Computed values

According to r2SCAN+rVV10 shifted to the HSE06 gap, triclinic C$_{11}$H$_9$CuIN$_3$O (space group P$\bar{1}$, #2) has a refractive index at long wavelengths of 1.85, an electronic permittivity of 3.41, a refractive index at 589 nm of 1.92, a birefringence at long wavelengths of 0.244, a birefringence at 589 nm of 0.281 and an onset of direct absorption at 1 per μm of 2.71 eV.
According to r2SCAN, rhombohedral Tm$_2$Zn$_{17}$ (space group R$\bar{3}$m, #166) has an elastic constant (C11) of 183 GPa, an elastic constant (C12) of 60.2 GPa, an elastic constant (C13) of 50.0 GPa, an elastic constant (C33) of 193 GPa, an elastic constant (C44) of 60.5 GPa and an elastic constant (C14) of -3.0 GPa.